Calculated properties

Ag12 Ge6 O1 S12 (P1, triclinic); r²SCAN; net magnetization: 0.00 μB/atom
ZrPdSi (Pnma); r²SCAN; net magnetization: 0.00 μB/atom
Ba1 Ge3 Mg5 (Pnma, orthorhombic); r²SCAN; net magnetization: 0.00 μB/atom
Ga3 Ni3 Pb1 (P-3m1, trigonal); r²SCAN; net magnetization: 0.00 μB/atom
Cs1 Fe1 O2 (P2_13, cubic); GGA-PBEsol; net magnetization: 0.00 μB/atom
Pd3 Ti1 (P6_3/mmc, hexagonal); DFT-LDA; net magnetization: 0.00 μB/atom
BaB5C2N2H3 (Cm, monoclinic); HSE; net magnetization: 0.00 μB/atom
Fe2 Ge2 Mn3 Si1 (Ibam, orthorhombic); r²SCAN; net magnetization: 1.63 μB/atom